Computed values

- non-crystalline InGaZnO4 formed by cooling at 3 kelvin per picosecond, Zn atom (bonded to 4 O; 2.41 Å from the defect) at interstitial H (charge +1; as a hydroxyl; nearest metals Zn at 2.4 Å, In at 2.6 Å, In at 2.7 Å, Zn at 2.9 Å and Zn at 3.0 Å): LAK on r2SCAN geometries (remark: such values missed their lab check; a learned potential made the glass) quadrupole coupling C_Q of ⁶⁷Zn 14.9 MHz